crystal  symmetry  system  expt.  functional  result
orthorhombic Sn$_{3}$Ca$_{2}$Ba  Cmcm  (010)-oriented surface  -  r2SCAN  WF 1.64 eV
monoclinic In$_{2}$HgCu$_{2}$S$_{5}$  Cm  neutral V$_{Cu}$ defect, under copper-rich conditions  -  r2SCAN  formation energy E$_{f}$ 0.67 eV
orthorhombic SnNaI$_{3}$  Pnma  -  -  HSE06  calculated band gap 1.76 eV
In2Se2S  R3m  -  -  the study of doping limits (r2SCAN+rVV10, against HSE06's band edges)  E$_{F}$ − E$_{V}$ at the p-type doping limit 0.30 eV
trigonal Ni$_{2}$Sr  P$\bar{3}$m1  -  -  r2SCAN+rVV10  crystal density 5.26 g/cc; energy above the convex hull of competing phases 16 meV/atom; atomisation energy per atom 3.93 eV per atom; electronic density of states at the Fermi level N(E$_{F}$) 0.64 per eV per atom
tetragonal PtCa$_{4}$  I4/mmm  -  -  r2SCAN  crystal density 3.24 g/cc; atomisation energy per atom 3.29 eV per atom; electronic density of states at the Fermi level N(E$_{F}$) 0.558 per eV per atom
rhombohedral ordered Ba$_{0.5}$Sr$_{0.5}$O  R$\bar{3}$m  -  -  DD-RSH-CAM with spin-orbit coupling  calculated band gap 5.32 eV
La32RuBi15Sb15Te  Pm-3m  -  -  r2SCAN+rVV10  shear modulus G 32 GPa; elastic modulus 81 GPa
monoclinic CdMgSi$_{2}$As$_{4}$  Pc  -  -  derived from a search for surface states (r2SCAN)  surface-to-bulk band gap ratio (semilocal DFT) 79 %
cubic ZnRa$_{2}$TeO$_{6}$  Fm$\bar{3}$m  -  -  DD-r2SCANH with spin-orbit coupling  calculated band gap 3.11 eV
cubic TaHf$_{3}$C$_{3}$N  Pm$\bar{3}$m  -  -  r2SCAN  E$_{f}$ -1.25 eV per atom
monoclinic Al$_{3}$Ni$_{2}$Li$_{3}$O$_{8}$  C2/m  -  -  r2SCAN+U  crystal density 4.36 g/cc; energy above the convex hull of competing phases 47 meV/atom
trigonal Ta$_{21}$AlCu$_{8}$Se$_{43}$  P3  -  -  r2SCAN+D4  crystal density 7.47 g/cc; energy above the convex hull of competing phases 59 meV/atom; electronic density of states at the Fermi level N(E$_{F}$) 0.33 per eV per atom
Rh2O3(II)-type Fe2O3  Pbcn  -  Fe2O3 (α, corundum, R-3c): ordered moment 5 μB (for Fe, approximate, neutron diffraction); Fe2O3 (γ (maghemite)): saturation magnetisation 0.547 T  r2SCAN+U  maximum local magnetic moment 3.90 μB; volume magnetization μ$_{0M}$ 0.00 T; energy gain of the FM state over the most stable alternative spin configuration -215 meV per magnetic atom
rhombohedral Al$_{4}$Cu$_{3}$AsS$_{6}$  R3  -  -  r2SCAN  net magnetic moment μ 0.00 μ_B/atom
Pd6Ge5Sb  P21/m  (001) surface  -  RPBE  RPBE ΔE$_{ads}$(*C) 4.12 eV; ΔE$_{ads}$(CH$_{3}$) at the RPBE level 1.03 eV; ΔE_C* − ΔE_CH$_{3}$* from RPBE 3.09 eV